{"formula": "AlNi2Y2", "sg": "Immm", "xc": "r²SCAN", "ΔHf [eV atom⁻¹]": -0.54}
{"formula": "F6Li2Sn", "sg": "P-31m", "xc": "PBEsol", "ΔHf [eV atom⁻¹]": -2.76}
{"formula": "Rh3Sn", "sg": "P63/mmc", "xc": "r²SCAN", "ΔHf [eV atom⁻¹]": -0.27}
{"formula": "InMgNi", "sg": "I4mm", "xc": "PBEsol", "ΔHf [eV atom⁻¹]": -0.14}